First-principles data

An isolated sheet of Hf2ZrMoSe4Te4 was studied in PET-OMat-S (machine-learned potential), where its E_mix (reference: HfZrSe2Te2 and HfMoSe2Te2 sheets of the same type) equals 7.172 meV/atom.